Within DFT (PBE), Ni₃PtFe₄ (C2/m) is found to have an enthalpy of formation of -0.11 eV per atom.

Within DFT (PBEsol), CaF2 (Fm-3m) is found to have a mean clamped-ion dielectric constant of 2.308, a polarization-averaged long-wavelength refractive index of 1.519 and an optical anisotropy Δn (n_e − n_o) of 0.000. When it is measured, the electronic permittivity is 2.056 (at visible frequencies) and the refractive index is 1.434 (fluorspar, at 589 nm). When CaF2 (Fm-3m) is measured, the size of the birefringence is 0.0025 (evaporated film, from columnar microstructure, optic axis normal to film).

Within DFT (r2SCAN), SnGe₄Te₅ (Cm) (+1.2% isotropic strain within the (001) plane) is found to have a lattice parameter a of 7.443 Å, a lattice parameter b of 21.52 Å, a c-axis lattice parameter of 4.413 Å, a D_calc of 5.919 g cm⁻³, a nearest-neighbor distance averaged over all atoms of 2.853 Å and a shortest center-to-vertex distance in the Te coordination polyhedron of 2.822 Å.

InMnGdO₄ (I4mm) was studied in PET-OMat-S (machine-learned potential), where its cell volume per atom equals 13.3 A^3/atom.

Na2Nb2O3Se3 (R3) was studied in WC, where its calculated minimum direct energy gap equals 0.742 eV.

Within hybrid DFT (HSE06), CdMg4Se5 (I-4m2) is found to have a calculated minimum direct energy gap of 2.918 eV.

Within DFT (PBE), AlLi (P-6m2) (on the lattice of AlZn) is found to have a lowest q = 0 optical phonon frequency ν_opt (minus sign if imaginary) of 201.7 1/cm.

NiMo₆S₈ (R3̄) was studied in SevenNet-l3i5 (machine-learned potential), where its enthalpy of formation equals -0.61 eV per atom.

Within DFT (PBEsol), NbDyS₄ (I4̄m2) (at a pressure of 1 GPa) is found to have a magnetic moment per atom of 0.84 μ_B/atom.

Within PBEsol+SOC, In2O (Pn-3m) is found to have a calculated bandgap energy of 0.00 eV.

Within RPBE+U, zincblende CuI (-2% isotropic strain within the (111) plane) is found to have a hole conductivity effective mass (directional harmonic mean) of 0.524 m_e, an energy relative to the unstrained structure of 4.656 meV/atom and an average in-plane normal stress (+ tensile, − compressive) of -1.192 GPa. Experiment gives unstrained CuI (F-43m) a hole mass of 1.4 m_e (from emission band temperature shift, exciton-electron collision emission).

Within DFT (PBEsol), In2AlAsSb2 (Imm2) is found to have an enthalpy of formation of -0.13 eV per atom.